1. diamond-cubic Ge (Fd-3m), S on Ge's site next to a vacancy of Ge, at the measured lattice, charge -1, spin 1/2, about Cs symmetry, nucleus: Ge with 4 Ge at 2.45 to 2.49 Å, 4.33 Å from the atom with the most spin, mean of 2 alike: r2SCAN on HSE06 geometries (remark: probably depends on the cell's size; sensitive to the k-mesh; the isotropic part lacks core polarization) ⁷³Ge Fermi contact hyperfine interaction -9.82 MHz, ⁷³Ge axial hyperfine parameter b (defined by A∥ = a + 2b) -2.18 MHz
2. quartz-type GeO2, interstitial H atom adjacent to a Ge vacancy defect, charge 0, spin 1/2, about C1 symmetry, nucleus: Ge with 4 O at 1.73 to 1.78 Å, 1.78 Å from the atom with the most spin: r2SCAN on HSE06 geometries (remark: the isotropic part lacks core polarization) ⁷³Ge Fermi contact hyperfine interaction 24.8 MHz, ⁷³Ge axial hyperfine parameter b (defined by A∥ = a + 2b) 0.51 MHz
3. zinc-blende Si0.5Ge0.5, substitutional Ag impurity at the Si site, an ordered alloy, charge -2, spin 1/2, about C1 symmetry, nucleus: Ge with 3 Si at 2.37 to 2.39 Å and 1 Ag at 2.49 Å, with the most spin: PBEsol on HSE06 geometries (remark: the isotropic part lacks core polarization) ⁷³Ge Fermi contact hyperfine interaction -56.0 MHz, ⁷³Ge axial hyperfine parameter b (defined by A∥ = a + 2b) -9.39 MHz